Computed values

r2SCAN run on Hf₄CAs₂N [P-3m1] finished: spectral reflectance R(λ) at 450 nm = 44 %, spectral reflectance R(λ) at 550 nm = 46 %, spectral reflectance R(λ) at 633 nm = 49 %, spectral reflectance R(λ) at 650 nm = 50 %
r2SCAN run on Rh₃FeLa₂As₄ [P-4m2] finished: shortest Rh–As bond length = 2.45 angstrom, shortest Fe–As bond length = 2.52 angstrom, shortest La–As bond length = 3.23 angstrom